First-principles data

## tungsten mononitride (WN) [P6₃/mmc, No. 194]
DFT-PBE results
ΔHf: -0.38 eV/atom
expt.: WN (δ, WC-type, P-6m2): formation enthalpy = -0.127 eV/atom (298 K)